{"compound": "Al7Ba2Zn", "space_group": "P-4m2, tetragonal", "method": "r2SCAN meta-GGA", "n(Ba 5p) per atom summed over filled states": 5.9, "Ba 5p-band center vs. E_F (occupied states) [eV]": -13.43, "n(Zn 3d) per atom summed over filled states": 10, "Zn 3d-band center vs. E_F (occupied states) [eV]": -7.32, "n(Al 3p) per atom summed over filled states": 2.5, "Al 3p-band center vs. E_F (occupied states) [eV]": -2.71}
{"compound": "τ-AlMn", "method": "r2SCAN meta-GGA", "n(Mn 3d) per atom summed over filled states": 5.8, "Mn 3d-band center vs. E_F (occupied states) [eV]": -2.39, "n(Al 3p) per atom summed over filled states": 2.5, "Al 3p-band center vs. E_F (occupied states) [eV]": -3.68}
{"compound": "Ag2GaZn5", "space_group": "I4mm, tetragonal", "method": "r2SCAN meta-GGA", "n(Ga 4p) per atom summed over filled states": 3.4, "Ga 4p-band center vs. E_F (occupied states) [eV]": -4.13}
{"compound": "ClGdO4W", "space_group": "C2/m, monoclinic", "method": "r2SCAN meta-GGA", "n(Gd 5d) per atom summed over filled states": 1.1, "barycentre of the filled part of the Gd 5d band referenced to the valence band edge E_v [eV]": -3.11, "n(Gd 4f) per atom summed over filled states": 7.1, "barycentre of the filled part of the Gd 4f band referenced to the valence band edge E_v [eV]": -2.92, "n(W 5d) per atom summed over filled states": 3.1, "barycentre of the filled part of the W 5d band referenced to the valence band edge E_v [eV]": -4.44}
{"compound": "LaPPd", "space_group": "P6_3/mmc, hexagonal", "method": "r2SCAN meta-GGA", "n(La 5d) per atom summed over filled states": 2.0, "La 5d-band center vs. E_F (occupied states) [eV]": -3.28, "n(La 4f) per atom summed over filled states": 0.2, "La 4f-band center vs. E_F (occupied states) [eV]": -2.37, "n(Pd 4d) per atom summed over filled states": 9.2, "Pd 4d-band center vs. E_F (occupied states) [eV]": -3.79}
{"compound": "Ga8In3", "space_group": "Immm, orthorhombic", "method": "r2SCAN meta-GGA", "n(Ga 4p) per atom summed over filled states": 2.0, "Ga 4p-band center vs. E_F (occupied states) [eV]": -3.84}
{"compound": "MnCu3Au12", "space_group": "P4/mmm", "method": "r2SCAN meta-GGA", "n(Mn 3d) per atom summed over filled states": 5.4, "Mn 3d-band center vs. E_F (occupied states) [eV]": -3.77, "n(Cu 3d) per atom summed over filled states": 9.8, "Cu 3d-band center vs. E_F (occupied states) [eV]": -2.29, "n(Au 5d) per atom summed over filled states": 9.7, "Au 5d-band center vs. E_F (occupied states) [eV]": -4.70}
{"compound": "In4PbS7", "space_group": "Pmn2_1, orthorhombic", "method": "r2SCAN+rVV10", "n(Pb 6s) per atom summed over filled states": 1.9, "barycentre of the filled part of the Pb 6s band referenced to the valence band edge E_v [eV]": -6.86, "n(Pb 6p) per atom summed over filled states": 1.4, "n(In 5s) per atom summed over filled states": 0.9, "barycentre of the filled part of the In 5s band referenced to the valence band edge E_v [eV]": -6.07, "n(In 5p) per atom summed over filled states": 1.5}
{"compound": "AuBa2Ga5", "space_group": "Cmcm, orthorhombic", "method": "r2SCAN meta-GGA", "n(Ga 4p) per atom summed over filled states": 2.4, "Ga 4p-band center vs. E_F (occupied states) [eV]": -2.64}
{"compound": "AgIn3Pt2Y3", "space_group": "P-62m, hexagonal", "method": "r2SCAN meta-GGA", "n(Y 4d) per atom summed over filled states": 2.0, "Y 4d-band center vs. E_F (occupied states) [eV]": -2.47, "n(Pt 5d) per atom summed over filled states": 9.0, "Pt 5d-band center vs. E_F (occupied states) [eV]": -3.32, "n(Ag 4d) per atom summed over filled states": 9.7, "Ag 4d-band center vs. E_F (occupied states) [eV]": -5.56}
{"compound": "Ni3O7Zn", "space_group": "R-3, rhombohedral", "method": "r2SCAN+U", "n(Zn 3d) per atom summed over filled states": 9.9, "barycentre of the filled part of the Zn 3d band referenced to the valence band edge E_v [eV]": -4.41, "n(Ni 3d) per atom summed over filled states": 7.9, "barycentre of the filled part of the Ni 3d band referenced to the valence band edge E_v [eV]": -3.71, "n(O 2p) per atom summed over filled states": 4.9, "barycentre of the filled part of the O 2p band referenced to the valence band edge E_v [eV]": -3.07}
{"compound": "Au2InNi2", "space_group": "P4/mbm, tetragonal", "method": "r2SCAN meta-GGA", "n(Ni 3d) per atom summed over filled states": 9.0, "Ni 3d-band center vs. E_F (occupied states) [eV]": -1.33, "n(Au 5d) per atom summed over filled states": 9.7, "Au 5d-band center vs. E_F (occupied states) [eV]": -4.53, "n(In 5s) per atom summed over filled states": 1.3, "In 5s-band center vs. E_F (occupied states) [eV]": -6.08}
{"compound": "La6PtBi2", "space_group": "P-62m", "method": "r2SCAN+rVV10", "n(Bi 6s) per atom summed over filled states": 1.6, "Bi 6s-band center vs. E_F (occupied states) [eV]": -10.84, "n(Bi 6p) per atom summed over filled states": 3.5, "Bi 6p-band center vs. E_F (occupied states) [eV]": -2.49}
{"compound": "CuAl5", "space_group": "P4/mmm", "method": "r2SCAN meta-GGA", "n(Cu 3d) per atom summed over filled states": 9.7, "Cu 3d-band center vs. E_F (occupied states) [eV]": -4.16, "n(Al 3p) per atom summed over filled states": 2.2, "Al 3p-band center vs. E_F (occupied states) [eV]": -4.53}
{"compound": "CCs2I18Zr7", "space_group": "R-3, rhombohedral", "method": "r2SCAN+rVV10", "n(I 5p) per atom summed over filled states": 5.3, "barycentre of the filled part of the I 5p band referenced to the valence band edge E_v [eV]": -3.77}
{"compound": "Ba2PdCu3Sn4", "space_group": "P-4m2", "method": "r2SCAN meta-GGA", "n(Ba 5p) per atom summed over filled states": 6.0, "Ba 5p-band center vs. E_F (occupied states) [eV]": -13.43, "n(Pd 4d) per atom summed over filled states": 9.4, "Pd 4d-band center vs. E_F (occupied states) [eV]": -3.13, "n(Cu 3d) per atom summed over filled states": 9.8, "Cu 3d-band center vs. E_F (occupied states) [eV]": -3.00}